Crystal, Symmetry, Functional, Formation energy [eV per atom]
Sn3WO6, C2/c, r2SCAN+rVV10, -1.7